{"compound": "CsLiCdTe2", "space_group": "I-4m2", "method": "PBEsol+D3", "second-order elastic constant C33 [GPa]": 37.51, "second-order elastic constant C44 [GPa]": 15.32, "ν_VRH": 0.244, "polycrystalline longitudinal elastic wave velocity v_l [km/s]": 2.855, "isotropic aggregate V_S [km/s]": 1.661, "Debye temperature Θ_D from the average sound velocity [K]": 173.1}